Calculated properties

Calculations on the (100) facet of GeSi5 [Imm2, no. 44] (3.9 Å film with H-terminated surfaces) with DFT (PBEsol) yield an electron affinity (EA) of 3.05 eV.

Calculations on the (110) facet of cubic gallium antimonide (slab thickness = 11.0 Å) with DFT (PBE) yield a mean nearest-neighbour (NN) spacing of 2.675 angstrom, a slab thickness d between the centres of the outermost atoms of 9.300 angstrom and a smallest interatomic separation of 2.656 angstrom.

With DFT (PBE), we obtain for a neutral zinc-site vacancy (V_{Zn}) (site 3 of 6) in Zn6S4SeTe [P3m1, no. 156] (36 atoms per supercell, pure elements as reference) (remark: doubtful: it includes the strain energy of another functional's geometry) a defect formation enthalpy ΔH_f of 2.39 eV.

Calculations on the (10-10) facet of stage-1 LiC6 (slab thickness = 3.7 Å) with optB88-vdW yield a calculated band gap of 0.00 eV. In the lab, bulk LiC6 (P6/mmm) shows a band gap of 0 eV (a metal, no gap).

Calculations on Ca substituting for Sc in ScAlSb2 [R3m] (1 in 7) with hybrid DFT (HSE06) (remark: doubtful) yield a net magnetic moment of the simulation cell (spin only) of 1 Bohr magnetons.

With r2SCAN+D3(BJ), we obtain for a 2D slab of InS (indium monosulfide) [P63/mmc, no. 194] (4-layer-thick film) a mean nearest-neighbour (NN) spacing of 2.520 angstrom, a thickness between the outermost atoms of 29.51 angstrom and an avg. interlayer spacing of 8.127 angstrom.

Calculations on ZnCdAl4O8 [F-43m] with DFT (PBE) yield a static ε_r of 9.8.

With MACE-MPA-0 (machine-learned potential), we obtain for Ge2Sb2SeS4 [Cm] a max. Γ phonon freq. (computed cell) of 261.6 1/cm.

Calculations on a substitutional bismuth impurity at the tantalum site (Bi_{Ta}) in Cs2TaCl6 [Fm-3m, no. 225] (substituted fraction x = 1/4) with DFT (r2SCAN) yield an a-axis lattice constant of 10.46 angstrom, a mean dopant–neighbour distance over the 6 closest atoms of 2.715 angstrom and a relative change in volume per atom of 2.871 %.

Calculations on the (001) facet of rutile tungsten dioxide [P42/mnm, no. 136] (slab thickness = 5.4 Å) with DFT (PBEsol) (remark: doubtful: it includes the strain energy of another functional's geometry) yield a surface energy per unit area of 1.51 J m⁻².

Calculations on the (111) facet of L12 Fe3Ge (slab thickness = 6.2 Å) with MACE-MPA-0 (machine-learned potential) yield a surface energy per unit area of 1.64 J m⁻².

With DFT (PBE), we obtain for a (110)-oriented film of CdSe (cadmium selenide) (ca. 9 Å thick, outermost selenium exchanged for sulfur) an electron affinity (EA) of 4.51 eV.

With DFT (PBE), we obtain for AuGaGeTe2Se2 [C2] (remark: doubtful: the gap is so narrow that the bands may be inverted) a conduction-band effective mass of 0.06 m_0.

Calculations on the (0001) facet of α-quartz-type beryllium fluoride (slab thickness = 5.3 Å) with HSE06@PBE yield an electron affinity (EA) of 1.91 eV.

With PBE+D3(BJ), we obtain for a 2D slab of Sb6STe8 [C2/m, no. 12] (thickness 1 layer) a calculated band gap of 0.65 eV.

Calculations on MgCdZn2Ge2O8 [Imm2, no. 44] with RPBE yield a conduction-band effective mass of 0.26 m_0.